When the Al(Ti)–Mg(Ti) center in rutile titanium dioxide in P4_2/mnm, no. 136 (charge state -3) is calculated with r2SCAN, the q_Bader(Ti) averaged over 2 atoms 4.4 Å from the defect center is 2.33 e.